compound  space group  system  theory  result
Co$_{2}$AlGe  Fm$\bar{3}$m  neutral germanium-on-aluminum antisite defect, calculated in a cell of 32 atoms  HSE06  average DOS within approximately ±0.4 eV of the Fermi level 0.211 states/eV per atom; spin polarization near the Fermi level 7.02 %; cell spin magnetic moment 13.09 μ_B; max. atomic spin moment m$_{s}$ 1.038 μ_B
Ru$_{2}$PtAl$_{3}$  Cmmm  nickel atom occupying an aluminum lattice site (14-fold site), 1/12 substitution  HSE06  average DOS within approximately ±0.4 eV of the Fermi level 0.248 states/eV per atom
Ru$_{5}$Rh$_{2}$Al$_{7}$  P2/m  iron atom occupying a rhodium lattice site, 1/4 substitution  HSE06  average DOS within approximately ±0.4 eV of the Fermi level 0.287 states/eV per atom; spin polarization near the Fermi level -3.49 %; cell spin magnetic moment 3.624 μ_B; max. atomic spin moment m$_{s}$ 3.258 μ_B
Y$_{2}$ScZr$_{3}$N$_{6}$  C2/m  -  r2SCAN  average DOS within approximately ±0.4 eV of the Fermi level 0.248 states/eV per atom
PdNi2Si3  P4mm  Sb substituting for Si (site 1 of 6), 1 in 24  PBEsol  average DOS within approximately ±0.4 eV of the Fermi level 0.337 states/eV per atom
L12 TiAl$_{3}$  -  zinc atom occupying an aluminum lattice site, 1/24 substitution  HSE06  average DOS within approximately ±0.4 eV of the Fermi level 0.423 states/eV per atom
V2Ir3Pt3  P-6m2  Mo substituting for V (site 2 of 2), 1 in 6  vdW-DF-C09  average DOS within approximately ±0.4 eV of the Fermi level 0.906 states/eV per atom
PtAu$_{15}$  P$\bar{6}$m2  -  r2SCAN+SOC  average DOS within approximately ±0.4 eV of the Fermi level 0.325 states/eV per atom
Ba$_{2}$Ag$_{3}$InAl$_{4}$  P$\bar{4}$m2  neutral barium monovacancy, calculated in a cell of 30 atoms  r2SCAN+SOC  average DOS within approximately ±0.4 eV of the Fermi level 0.520 states/eV per atom
MgScNb$_{2}$N$_{4}$  P2/m  -  r2SCAN+SOC  average DOS within approximately ±0.4 eV of the Fermi level 0.342 states/eV per atom
SrMgPd2Ga  I-4m2  neutral Sr interstitial, 25-atom cell  r2SCAN  average DOS within approximately ±0.4 eV of the Fermi level 0.423 states/eV per atom
In8P3Sb5  P4mm  Si substituting for P (site 1 of 3), 1 in 6  r2SCAN  average DOS within approximately ±0.4 eV of the Fermi level 0.374 states/eV per atom
Pu2Zn3Ga  R-3m  -  LDA  average DOS within approximately ±0.4 eV of the Fermi level 1.679 states/eV per atom; spin polarization near the Fermi level 70.27 %; max. atomic spin moment m$_{s}$ 4.919 μ_B
EuSeO$_{3}$Cl  Pnma  chromium atom occupying a selenium lattice site, 1/4 substitution  PBEsol  average DOS within approximately ±0.4 eV of the Fermi level 1.396 states/eV per atom; spin polarization near the Fermi level 98.87 %; cell spin magnetic moment 26 μ_B; max. atomic spin moment m$_{s}$ 6.292 μ_B
In$_{5}$Te$_{6}$  C2/m  neutral tellurium monovacancy (site 2 of 2), calculated in a cell of 33 atoms  HSE06  average DOS within approximately ±0.4 eV of the Fermi level 0.248 states/eV per atom
ScZr$_{3}$Zn$_{8}$  P3m1  neutral scandium-on-zirconium antisite defect (next to 12 Zn and 4 Zr), calculated in a cell of 36 atoms  SG4  average DOS within approximately ±0.4 eV of the Fermi level 0.946 states/eV per atom
CaScAu$_{4}$Al$_{2}$  R$\bar{3}$m  gallium atom occupying an aluminum lattice site, 1/8 substitution  r2SCAN+D3(BJ)  average DOS within approximately ±0.4 eV of the Fermi level 0.373 states/eV per atom
Ca$_{2}$RhAl$_{3}$  P6$_{3}$/mmc  neutral calcium monovacancy, calculated in a cell of 36 atoms  r2SCAN-L  average DOS within approximately ±0.4 eV of the Fermi level 0.521 states/eV per atom
Pd7Te  Fm-3m  neutral Pd-on-Te antisite, 32-atom cell  HSE06  average DOS within approximately ±0.4 eV of the Fermi level 1.032 states/eV per atom
ZrCo$_{4}$Pd  F$\bar{4}$3m  neutral interstitial carbon atom, calculated in a cell of 24 atoms  HSE06  average DOS within approximately ±0.4 eV of the Fermi level 0.312 states/eV per atom; spin polarization near the Fermi level 8.02 %; cell spin magnetic moment 30.01 μ_B; max. atomic spin moment m$_{s}$ 2.180 μ_B
W2RuIr  C2/m  -  MS-B86bl  average DOS within approximately ±0.4 eV of the Fermi level 0.846 states/eV per atom
Hf$_{2}$Zr$_{2}$Al$_{3}$  Cmmm  neutral aluminum monovacancy, calculated in a cell of 28 atoms  PBEsol  average DOS within approximately ±0.4 eV of the Fermi level 0.656 states/eV per atom
In$_{3}$Al$_{2}$P$_{5}$  C2/m  -  vdW-DF2  average DOS within approximately ±0.4 eV of the Fermi level 0.448 states/eV per atom
CeMn4Cu3O12  Im-3  Fe substituting for Cu, 1 in 6  PBEsol  average DOS within approximately ±0.4 eV of the Fermi level 0.688 states/eV per atom; spin polarization near the Fermi level -13.96 %; cell spin magnetic moment 22.77 μ_B; max. atomic spin moment m$_{s}$ 2.336 μ_B
Ca4Cu  Pm-3m  Pd substituting for Cu, 1 in 8  PBEsol  average DOS within approximately ±0.4 eV of the Fermi level 0.986 states/eV per atom
Zr$_{4}$C$_{2}$NO  R$\bar{3}$m  -  r2SCAN+D3(BJ)  average DOS within approximately ±0.4 eV of the Fermi level 0.284 states/eV per atom
Y$_{6}$GaTe$_{5}$  C2/m  -  PBEsol  average DOS within approximately ±0.4 eV of the Fermi level 0.419 states/eV per atom
Zr2PdNiCu2Ga2  P-4m2  neutral Cu vacancy (14-fold site), 32-atom cell  PBEsol  average DOS within approximately ±0.4 eV of the Fermi level 0.468 states/eV per atom
Ta$_{2}$MoCo$_{8}$Ni  P3m1  neutral nickel-on-cobalt antisite defect (next to 7 Co, 1 Mo, 1 Ni and 3 Ta), calculated in a cell of 36 atoms  r2SCAN  average DOS within approximately ±0.4 eV of the Fermi level 1.123 states/eV per atom; spin polarization near the Fermi level -22.59 %; cell spin magnetic moment 29.39 μ_B; max. atomic spin moment m$_{s}$ 1.585 μ_B
Ca$_{2}$RhIn$_{3}$  P6$_{3}$/mmc  -  r2SCAN+SOC  average DOS within approximately ±0.4 eV of the Fermi level 0.472 states/eV per atom
Co$_{2}$ZrSi$_{2}$  I4/mmm  gold atom occupying a silicon lattice site, 1/10 substitution  PBEsol  average DOS within approximately ±0.4 eV of the Fermi level 0.629 states/eV per atom
BaPt3Cu2  P6/mmm  La substituting for Ba, 1 in 6  optPBE-vdW  average DOS within approximately ±0.4 eV of the Fermi level 0.475 states/eV per atom